At the PBE0-D3(BJ)//ωB97X-D3(BJ) level, the gas-phase conversion of W(CH3)6 to W(SiH3)(CH3)5 via silylation by SiH4 with release of CH4 (remark: not checked against measurements) shows an enthalpy of reaction at 298 K of -70.2 kJ mol⁻¹.

According to r²SCAN+rVV10, the reaction Si-H + H2 → Si-H + H2 of one molecule with one Si-H bond in non-crystalline SiCN hydrogenated to 21 at.% H (cell formula Si46N32C26H28) (at one 1.49 Å bond picked for a low transition state, with the attacked Si bonded to 1 H, 1 N and 2 C, and the leaving H to 1 Si) (remark: not checked against measurements; the glass is a bond-switching model; this glass's gap and easiest reactions may be those of defects) has a pre-reaction complex (PRC) formation energy from the free gas molecule and the empty glass host of -0.14 eV.

According to DD-PBE0 on HSE06 geometries, Cl on O's site next to Ga on Zr's site in monoclinic ZrO2 (P21/c) (charge -1, spin 1/2, on the O site with 3 Zr at a mean 2.09 Å, about C1 symmetry) (remark: this charge is never the stable one) has a total spin population on the Cl atoms of 0.01 electrons, a total spin population on the Ga atoms of 0.00 electrons, a total spin population on the O atoms of 0.29 electrons and a total spin population on the Zr atoms of 0.70 electrons.

At the r²SCAN+rVV10 level, a C atom (bonded to 3 H and C) of intact adsorbed acetic acid on fluorine-terminated anatase TiO2(101) (5.2 terminal F/nm², 5.2 bridging F/nm²) (coverage 0.86 per nm²) shows a length of the C–H bond of 1.09 Å, a C–C bond length of 1.48 Å and a height along the surface normal, measured from the adsorbate-free slab's topmost heavy atom of 1.8 Å.